DFT results

Formula; Space group; System; Functional; Result
Mg2SiGeAs4; I-4, #82; -; mTASK; average electron effective mass 0.56 m_0
Al3InN3As; R3m, #160; (0001) plane strained biaxially by +0.75%; vdW-DF2; calculated VBM–CBM gap 0.00 eV